| Formula | Method | Remark | Result |
|---|---|---|---|
| P4_2/mnm GeO2(110) with a P-4m2 AlInP2(100) [zincblende (110)] overlayer | r²SCAN+rVV10 with HSE06 band edges | - | valence offset (film less substrate) 2.19 eV; conduction offset (film less substrate) 0.63 eV |
| Pm-3m RuAl(110) on P-3m1 Hf2N2S(01-11) | r²SCAN+rVV10 | this method failed a lab check: work of separation | work of separation 2.25 J/m² |
| F-43m CuBr(110) with a F-43m CdS(110) overlayer | hybrid DFT (HSE06) | not checked against measurements | valence offset (film less substrate) -1.09 eV; conduction offset (film less substrate) -1.16 eV |
| ZrNi/InGaAs2(001) interface | DFT (r2SCAN) | - | interface energy -0.59 J/m² |
| I-42d CuAlSe2(110) on P-4m2 AlGaAs2(112) [zincblende (110)], fit 3 | r²SCAN+rVV10 with dielectric-dependent hybrid r²SCAN band edges | not checked against measurements | valence offset (film less substrate) -0.40 eV; conduction offset (film less substrate) 0.31 eV |
| Fmmm Cs2P3(001) with a P4_2/mnm SnO2(100) overlayer | r²SCAN+rVV10 with HSE06 band edges | - | valence offset (film less substrate) -2.97 eV; conduction offset (film less substrate) -1.51 eV |
| Fm-3m NbN(100) on Pm-3m ZrRu(110) | r²SCAN+rVV10 | - | work of separation 3.29 J/m²; shortest distance across 2.38 Å; contact potential -1.07 eV |
| amorphous Ga0.7Ba0.3O1.35/GaN heterojunction | r²SCAN with hybrid band edges | a learned potential made the glass; this method failed a lab check: barrier for electrons | electron barrier 0.942 eV |